Computed values

compound  space group  case  theory  remark  result
ordered Cs0.5Li0.5I  No. 129  [001] axis strained uniaxially by +3%  r2SCAN  -  volume 43.1 Å³ per atom
BeZn2Te3  No. 156  -  PBEsol  without LO-TO splitting  top optical phonon 468 cm⁻¹